HSE06 (VASP, unrelaxed, k points: 2) gives interstitial B in the amorphous film of an a-Ti0.50Ge0.50/Ge contact (site 1, 3 Ti and 5 Ge neighbors, sample 2) an E_seg relative to the bulk of -0.93 eV and a change in electron Schottky barrier height of -0.100 eV.
DFT-HSE06 predicts that Si hopping along Si⁰-Si²⁺-O at a Si(001)/SiO2 interface, model A (entry 3: Si-Si 2.40 Å, Si-O-Si 126°) at +3.2% strain has a reaction energy of the hop of 0.05 eV.